Simulation summary

We ran BEEF-vdW on Np₂Pd₂In intermetallic [No. 127] (remark: not the ground state) and found that its maximum local spin moment is 3.849 μB. When the (110) surface of Fe4NiAl5 [P4/mmm] (4.0 Å film) is calculated with DFT (PBEsol), the maximum local spin moment is 2.158 μB. We ran rVV10 on an atomically thin sheet of vanadium platinum selenide VPtSe₄ [No. 12] (2 layers thick) and found that its maximum local spin moment is 1.101 μB. When a neutral Bi vacancy in Cs2AuBi [Cmcm] (32-atom cell) is calculated with DFT (r2SCAN), the maximum local spin moment is 0.039 μB. We ran DFT-LDA on SrRuP₂O₈ [No. 12] and found that its maximum local spin moment is 1.349 μB. We ran r2SCAN+D3(BJ) on Cs₂IrOCl₅ [No. 63] and found that its maximum local spin moment is 0.832 μB. We ran DFT (r2SCAN) on the actinium iron nitride Ac₂FeN₃ [No. 71] and found that its maximum local spin moment is 2.498 μB. We ran hybrid DFT (HSE06) on the (110) surface of HoOH [F-43m] (9.2 Å film) and found that its maximum local spin moment is 3.946 μB.